* wurtzite CdSe in P63mc, -2% biaxial strain in the (10-10) plane: DFT-LDA energy relative to the unstrained cell 5.143 meV/atom, mean in-plane stress, positive in tension -1.486 GPa
* B3N2P in Imm2, +2.4% biaxial strain in the (100) plane: DFT (PBEsol) energy relative to the unstrained cell 19.24 meV/atom, mean in-plane stress, positive in tension 16.24 GPa